Crystal & Symmetry & System & Method & Remark & Result \\
\hline
Bi2O2Se & #139 & (101) face, t_film = 11.2 Å & DFT (PBE) & - & surface energy 0.35 J/m² \\
ordered Na0.25Li0.75Cl & #221 & - & PET-MAD-S 1.6+D3(BJ) (machine-learned potential) & doubtful: the cell and its end members may not have kept one structure & energy of mixing from NaCl and LiCl in the Fm-3m structure 29.57 meV/atom \\
Ga2BAs3 & Imm2 & (100) surface, 7.6 Å film & DFT (PBE) & - & mean distance to the nearest neighbour 2.211 Å; distance between the film's outermost nuclei 6.282 Å; shortest distance between two atoms 2.047 Å \\
ordered InTe0.5Se0.5 & #31 & - & DFT (PBE) & - & electron effective mass 0.19 electron masses \\